Calculated properties

We ran LAK on r2SCAN geometries on an O atom (bonded to 3 In and 1 Ga at 1.91 to 2.34 Å) in InGaZnO₄ (amorphous) (defect-free, melt-quenched sample 8) (remark: such values missed their lab check; a learned potential made the glass) and found that its ¹⁷O quadrupole coupling constant (C_Q) is 3.20 MHz.